| Compound | System | Theory | Remark | Result |
|---|---|---|---|---|
| a-InGaZnO4 with 6.9 surface OH sites per nm² | band of the Si-H stretch of SiH3 bonded to O (the 3rd highest in wavenumber of 3 such; one mode per cell) at the reacting site before the step O-SiH3* + H2O → O-SiH2(OH)* + H2 (earlier: SiH3(NiPr2) binds at O-H and loses NiPr2 as HNiPr2), 1.2 nm² surface cell | PBEsol | one small patch, and a learned potential made the glass | mean length of the stretching bonds 1.517 Å |
| (0001)-oriented hexagonal La2O3 with a hydroxylated surface (OH coverage: 10.0 nm⁻²) | band of the O-H stretch of OH bonded to three La (one mode per cell) at the reacting site after the step O-H* + HfCl4 → O-HfCl3* + HCl, 1.2 nm² surface cell | rev-vdW-DF2 | one of several forms of this termination; the product may have lower forms | mean length of the stretching bonds 0.975 Å |
| hydroxylated α-Al2O3(0001), with 15.3 bridging OH per nm² | band of the O-H stretch of OH bonded to two Al (3 modes per cell) at the reacting site after the step O-H* + HfI4 → O-HfI3* + HI, 1.4 nm² cell | r²SCAN+rVV10 | the product may have lower forms | mean length of the stretching bonds 0.962 Å; Cartesian force constant between the bond's two atoms (along the bond) 49.0 eV/Å² |
| α-cristobalite SiO2(101) surface with 4.9 single silanol groups per nm² | band of the Hf-O stretch of O bonded to Al and Hf (mixed with the Al-O stretch of O bonded to Al and Hf; one mode per cell) at the reacting site after the step Al-O-H* + HfCl4 → Al-O-HfCl3* + HCl (earlier: AlMe3 monomer binds at O-H and loses Me as CH4, then H2O replaces the grafted group's Me with OH, releasing CH4 (twice)), 1.6 nm² surface cell | rev-vdW-DF2 | the product may have lower forms | mean length of the stretching bonds 1.880 Å |
| aminated monoclinic HfO2(001), with 3.8 bridging NH2 and 3.8 bridging OH per nm² | band of the antisymmetric Hf-O stretch of OH bonded to two Hf (4 modes per cell), 1.1 nm² cell | rev-vdW-DF2 | - | mean length of the stretching bonds 2.146 Å |
| bare Ru(0001) surface | band of the antisymmetric C-H stretch of CH3 bonded to O (2 modes per cell) at the reacting site before the step OMe* → O* + CH3* (earlier: OMe is adsorbed alone), 1.0 nm² surface cell | PBEsol | - | mean length of the stretching bonds 1.103 Å |
| hydroxylated MgO(111) surface (13.1 bridging OH/nm²) | band of the Hf-O stretch of O bonded to Hf and three Mg (mixed with the Mg-O stretch of O bonded to Hf and three Mg; one mode per cell) at the reacting site after the step O-H* + Hf(NMe2)4 → O-Hf(NMe2)3* + HNMe2, 0.9 nm² surface cell | PBEsol | the product may have lower forms | mean length of the stretching bonds 1.992 Å |
| β-Si3N4(0001) covered with NH2 (6.0 nm⁻²) and NH (6.0 nm⁻²) | band of the C-C stretch of CH3 bonded to C (mixed with the rock of CH3 bonded to C; the 2nd highest in wavenumber of 3 such; 2 modes per cell) at the reacting site after the step N-H* + Mo(NtBu)2(NMe2)2 → N-Mo(NtBu)2(NMe2)* + HNMe2, 1.5 nm² surface cell | r²SCAN+rVV10 | the product may have lower forms | mean length of the stretching bonds 1.534 Å; Cartesian force constant between the bond's two atoms (along the bond) 15.8 eV/Å²; share of the named motion in the band 46 % |
| Mo(110), with half a layer of O in threefold hollows (2×1) | band of the antisymmetric C-H stretch of CH3 bonded to Si (6 modes per cell) at the reacting site after the step SiMe3(NMe2) → SiMe3* + NMe2*, 1.1 nm² cell | PBEsol | the product may have lower forms | mean length of the stretching bonds 1.103 Å |
| bare Ir(111) surface | band of the antisymmetric C-H stretch of CH3 bonded to C (4 modes per cell) at the reacting site before the step ZnEt* → Zn* + Et* (earlier: ZnEt2 dissociates at its bond to Et), 1.0 nm² surface cell | PBEsol | - | mean length of the stretching bonds 1.108 Å |
| bare Rh(111) surface | band of the N-N stretch of NH2 bonded to N and Rh (mixed with the wag of NH2 bonded to N and Rh; one mode per cell) at the reacting site after the step N2H4 → NHNH2* + H* (N2H4 dissociates at a bond to H), 1.0 nm² surface cell | PBEsol | the product may have lower forms | mean length of the stretching bonds 1.434 Å |
| Si(100)-(2×1), with one H on each dimer atom | band of the antisymmetric C-H stretch of CH3 bonded to N (the lower in wavenumber of 2 such; 2 modes per cell) at the reacting site after the step Si-H* + Mo(NtBu)2(NMe2)2 → Si-Mo(NtBu)2(NMe2)* + HNMe2, 1.2 nm² cell | PBEsol | the product may have lower forms | mean length of the stretching bonds 1.109 Å |
| Si0.5Ge0.5(100), with OH on each dimer's Si and H on its Ge, on alternate sides of the row | band of the O-H stretch of weakly hydrogen-bonded OH bonded to Si (2 modes per cell) at the reacting site after the step O-H* + SiMe3(NMe2) → O-SiMe3* + HNMe2, 1.2 nm² cell | rev-vdW-DF2 | one random arrangement of the alloy; the product may have lower forms | mean length of the stretching bonds 0.974 Å |
| bare W(110) surface | band of the symmetric C-H stretch of CH2 bonded to C and Ru (2 modes per cell) at the reacting site after the step Ru(dmbd)(CO)3 → Ru(dmbd)(CO)2* + CO* (dmbd = 2,3-dimethylbutadiene), 1.1 nm² surface cell | PBEsol | the product may have lower forms | mean length of the stretching bonds 1.096 Å |
| bare Cu(111) surface | band of the C-C stretch of CH bonded to two C and Cu (mixed with the bend of CH bonded to two C and Cu; C-C stretch of CH bonded to two C; the higher in wavenumber of 2 such; one mode per cell) at the reacting site after the step RuCp2 → Ru(C5H5)* + C5H5*, 0.9 nm² surface cell | r²SCAN+rVV10 | the product may have lower forms | mean length of the stretching bonds 1.429 Å; Cartesian force constant between the bond's two atoms (along the bond) 26.0 eV/Å²; share of the named motion in the band 56 % |